| Crystal | Space group | System | Theory | V/N [Å³/atom] |
|---|---|---|---|---|
| Y4Hf3Zr3O18 | Cm | - | BEEF-vdW | 14.4 |
| cobalt gallium germanide Co2Ga2Ge | P-3m1 | under biaxial strain of -2% in the (0001) plane | PET-OMat-S (machine-learned potential) | 13.4 |